First-principles data

compound; system; theory; remark; energy relative to the polar Pca21 phase [meV per formula unit]
Y-doped antipolar orthorhombic Pbca Hf0.5Zr0.5O2 with 6.25% Y on the cation sites and 1.56% charge-compensating O vacancies on the O sites; zero external stress, random alloy modelled by one Hf15Zr15Y2O63 SQS; GGA-PBEsol; not checked against measurements; -10.0
Y,Nb co-doped antipolar orthorhombic Pbca HfO2 with 3.12% Y and 3.12% Nb on the cation sites; zero external stress, random alloy modelled by one Hf30YNbO64 SQS; r²SCAN; not checked against measurements; -15.6
non-polar orthorhombic (Pbcn) HfO2 with Gd on 3.12% of the cation sites and F on 1.56% of the anion sites; stress-free, one quasi-random Hf31GdO63F cell; r²SCAN; not checked against measurements; 26.6
Er-doped antipolar orthorhombic Pbca ZrO2 with 12.5% Er on the cation sites and 3.12% charge-compensating O vacancies on the O sites; zero external stress, random alloy modelled by one Zr28Er4O62 SQS; LDA; "not checked against measurements; a more distorted form of the stress-free polar phase is lower"; -19.2
monoclinic (P21/c) ZrO2 where Gd and Ge occupy 12.5% and 6.25% of the cation sites and compensating vacancies occupy 3.12% of the O sites; zero external stress, random alloy modelled by one Zr26Gd4Ge2O62 SQS; HSE06 on r²SCAN+rVV10 geometries; "not checked against measurements; the polar phase is strongly distorted"; -14.4
Sn-doped antipolar orthorhombic Pbca Hf0.5Zr0.5O2 with 18.8% of the cation sites occupied by Sn; zero external stress, random alloy modelled by one Hf13Zr13Sn6O64 SQS; r²SCAN+rVV10; not checked against measurements; -10.6
Sr-doped monoclinic ZrO2 (P21/c) with Sr on 9.38% of cation sites and charge-compensating vacancies on 4.69% of O sites; zero external stress, random alloy modelled by one Zr29Sr3O61 SQS; HSE06 on r²SCAN+rVV10 geometries; not checked against measurements; -37.3
monoclinic (P21/c) Hf0.5Zr0.5O2 where Al and Y occupy 6.25% and 6.25% of the cation sites and compensating vacancies occupy 3.12% of the O sites; zero external stress, random alloy modelled by one Hf14Zr14Al2Y2O62 SQS; LDA; not checked against measurements; -32.8
tetragonal (P42/nmc) Hf0.5Zr0.5O2 with Pb on 3.12% of the cation sites and compensating vacancies on 1.56% of the O sites; stress-free, one quasi-random Zr16Hf15PbO63 cell; LDA; the same calculation in r2SCAN+rVV10 missed its lab check; 34.3
P21/c monoclinic phase of ZrO2 with Lu dopants on 3.12% of cation sites and Nb co-dopants on 3.12%; zero external stress, random alloy modelled by one Zr30LuNbO64 SQS; HSE06 on r²SCAN+rVV10 geometries; not checked against measurements; -59.6
monoclinic (P21/c) Hf0.5Zr0.5O2 with Sn on 12.5% of the cation sites; stress-free, one quasi-random Hf14Zr14Sn4O64 cell; GGA-PBEsol; not checked against measurements; -44.7
tetragonal ZrO2:Ce (P42/nmc, Ce at 6.25% of cations); zero external stress, random alloy modelled by one Zr30Ce2O64 SQS; HSE06 on r²SCAN+rVV10 geometries; the same calculation in r2SCAN+rVV10 missed its lab check; 22.5